Simulation summary

Compound, Space group, System, observed, Method, Remark, Energy of formation [eV per atom]
Ga5InP5As, No. 156, -, -, RPBE, doubtful: it includes the strain energy of another functional's geometry, -0.36
ZnMg2Cd3Te6, No. 157, -, -, PBEsol, -, -0.52
Ga2NbSc, No. 123, -, -, rSCAN, doubtful: it includes the strain energy of another functional's geometry, -0.46
CsKH6SnO6, No. 146, -, -, LDA, doubtful: it includes the strain energy of another functional's geometry, -1.57
Y2PBr2Cl, No. 123, -, -, MACE-MPA-0 (machine-learned potential), -, -1.70
BiSnSbTe4, No. 160, -, -, LDA, doubtful: it includes the strain energy of another functional's geometry, -0.20
Bi2Sb4Se2Te7, No. 12, -, -, PBE+D3(BJ), -, -0.20
Si4SnGe3, Pm, -, -, PBE, -, 0.07
PbSnSi2Ge4, No. 42, -, -, PBE, doubtful: it includes the strain energy of another functional's geometry, 0.17
ReMoS4, No. 8, "atomically thin sheet, 1 monolayer", -, MACE-MPA-0 (machine-learned potential), doubtful: it includes the strain energy of another functional's geometry, -0.62
AlInGaN3, No. 12, -, -, LDA, doubtful: it includes the strain energy of another functional's geometry, -0.56
ZrS2, P21/c, -, "ZrS2 (α, P-3m1): formation enthalpy -577.39 kJ/mol (298 K)", MACE-MPA-0 (machine-learned potential), -, -1.43